First-principles data

Compound	Symmetry	System	Functional	Remark	Result
amorphous HfO2 on amorphous InGa3Zn2O8	-	O atom (bonded to 1 Zn at 1.97 Å and 3 Hf at 2.00 to 2.58 Å; 3.6 Å from the defect's centre; 1.6 Å into the amorphous HfO2 from the interface) at an O vacancy (charge +2; 1.1 Å into the amorphous HfO2 from the interface) in a stack	PBEsol ΔSCF on HSE06 geometries	atoms' shifts narrowly missed their lab check; one small model of the interface; includes a wider rearrangement of the stack	core-level O 1s binding-energy shift (relative to the same atom without the defect) 0.60 eV; initial-state part of the O 1s shift (relative to the same atom without the defect) 0.60 eV; final-state (screening) part of the O 1s shift (relative to the same atom without the defect) 0.00 eV
Si vacancy on Ni/Si-terminated δ-Ni2Si(011)	-	ideal surface with the energetically preferred termination	PBEsol	the same calculation in r2SCAN missed its lab check on pure metals' adatoms; a lower path may exist; a lower form of the defect may exist; may depend on the cell's size; this ideal face wouldn't be stable in equilibrium	migration barrier (along [100]) 0.94 eV; activation energy of diffusion, formation plus migration (along [100], stoichiometric crystal at 300 °C) 1.16 eV; migration barrier (across [100]) 0.99 eV; activation energy of diffusion, formation plus migration (across [100], stoichiometric crystal at 300 °C) 1.21 eV
Si(110) covered with hydrogen except at the reacting site	-	band of the rock of GeH3 bonded to Ge (2 modes per cell) at the reacting site after the step Ge2H6(g) → GeH3* + GeH3* (at two bonded surface atoms (bare Si and bare Ge)), cell covering 1.3 square nanometres	PBEsol	the product may have lower forms	harmonic wavenumber (intensity-weighted mean) 439 cm-1
α-Al2O3	R-3c	chlorine-on-oxygen substitution paired with a zirconium-on-aluminum substitution, charge +1, spin 1/2, about C1 symmetry, nucleus: Al with 6 O at 1.84 to 2.00 Å, 3.46 Å from the atom with the most spin	r2SCAN on HSE06 geometries	-	quadrupole coupling eQVzz/h of ²⁷Al -4.63 MHz; net spin on the atom (in its Voronoi cell) 0.005 electrons
pristine Ir(111) slab	-	band of the symmetric Ir-C stretch of CH bonded to two C and Ir (one mode per cell) at the reacting site before the step C5H5* + H* → CpH (earlier: CpH dissociates at a bond to H), cell covering 1.0 square nanometres	PBEsol	not checked against measurements	infrared intensity (per cell, field normal to the surface) 2.2 km/mol
S at the (10-13)[1-210] symmetric tilt grain boundary in hcp Ru	-	substituting on the most open Ru site, one solute atom per 0.67 nm²	r²SCAN	this method missed its lab check	segregation energy from a substitutional site in bulk Ru (negative if bound) -0.52 eV
bare, unpassivated (10-10) AlN	-	B atom (in B2H6; bonded to 3 H, and to N of the surface) of reacted B2H6 (rearranged), surface concentration Γ = 1.08 nm⁻²	r2SCAN+rVV10	other products may be lower	shortest bond length B-H 1.20 Å; longest bond length B-H 1.39 Å; bond length B-N (to the surface) 1.51 Å; height above the adsorbate-free surface's top heavy atom 1.3 Å
Ga1 In1 O4 Zn1	P2/m	silicon-on-gallium substitution paired with the gallium vacancy, cation-ordered cell, M = 1 μB at charge +1, M = 0 μB at charge 0	HSE06	one charge is never the lowest (negative U); such values missed their lab check	relaxation energy (charge +1, from the geometry of charge 0) 1.37 eV; Huang Rhys factor (charge +1, from the geometry of charge 0) 47; effective phonon energy (charge +1, along the +1/0 configuration coordinate) 26 meV; relaxation energy (charge 0, from the geometry of charge +1) 1.57 eV; Huang Rhys factor (charge 0, from the geometry of charge +1) 54; effective phonon energy (charge 0, along the +1/0 configuration coordinate) 26 meV